DFT results

Zn₂Cd₃Se₄Te in Cm, #8, neutral Se-on-Cd antisite (site 2 of 3), supercell size: 30 atoms by r2SCAN => average displacement of first-nearest-neighbor atoms away from the defect site 0.039 Å, maximum change in position of a host atom 0.273 Å
In₃Ti in I4/mmm, #139, neutral In-on-Ti antisite, Ti-rich case, periodic cell with 36 atoms by r2SCAN => formation energy 1.93 eV